Simulation summary

When Li3Ge [Fm-3m] is calculated with PET-MAD-S 1.6 (machine-learned potential), the formation energy is -0.35 eV/atom.